Calculated properties

| crystal | space group | theory | result |
|---|---|---|---|
| columbite Nb2MnO6 | - | r2SCAN+U | G 64 GPa; tensile modulus 169 GPa |
| In2MgPm | No. 225 | r2SCAN+rVV10, with independent particles | extinction coefficient κ of the film at a wavelength of 193 nm 1.69; film refractive index at 193 nm 0.68; layer thickness d (OD = 3, λ = 193 nm) 69 nm |